Simulation summary

## MnS (manganous sulfide) (space group Fm-3m)
LDA results
N(E) within ~0.2 eV of E_F: 0.779 states/eV per atom
average band velocity magnitude at E_F: 5.649 10⁵ m/s
degree of spin polarisation around E_F: -28.41 %
highest spin moment of any atom: 3.183 μ_B
observed: MnS (α, Fm-3m): ordered moment 5 μB (for Mn, low temperature, neutron diffraction)

## Mg3RuC4 (space group Immm), (100) surface, 6.8 Å film
r2SCAN+D3(BJ) results
N(E) within ~0.2 eV of E_F: 0.364 states/eV per atom

## ScNbGa2, (110) film, about 8 Å thick, with Hf for the outermost Nb
optB88-vdW results
N(E) within ~0.2 eV of E_F: 0.788 states/eV per atom

## Ag3O4 (trisilver tetroxide) (space group P21/c), (010) surface plane, 9.2 Å slab
r2SCAN+D3(BJ) results
N(E) within ~0.2 eV of E_F: 0.578 states/eV per atom

## CoAuSi2 (space group Pmn21), (100) surface, 5.3 Å film
vdW-DF-cx results
N(E) within ~0.2 eV of E_F: 0.496 states/eV per atom

## CuPt(110) slab (space group P4/mmm), 9.8 Å slab
PBE results
remark: doubtful
N(E) within ~0.2 eV of E_F: 0.926 states/eV per atom

## ZrB2 (zirconium boride), thin film exposing the (11-20) face, roughly 8 Å in thickness, outermost Zr sites occupied by Ti
PBEsol results
N(E) within ~0.2 eV of E_F: 0.463 states/eV per atom

## TiS (space group P63/mmc), (10-10) surface, 8.5 Å film
PBE results
N(E) within ~0.2 eV of E_F: 1.226 states/eV per atom